When NiPd3Si4 in P21/m is calculated with r2SCAN, the percent change of axes for 1 percent of volume (a) is 0.30, the percent change of axes for 1 percent of volume (b) is 0.42 and the percent change of axes for 1 percent of volume (c) is 0.28.
When wurtz-stannite Li$_{2}$CdSiS$_{4}$ is calculated with r2SCAN, the vibrational free energy (50 K) is 50 meV/atom, the vibrational free energy (100 K) is 47 meV/atom, the vibrational free energy (200 K) is 33 meV/atom, the vibrational free energy (298 K) is 11 meV/atom, the vibrational free energy (600 K) is -96 meV/atom and the vibrational free energy (1000 K) is -296 meV/atom.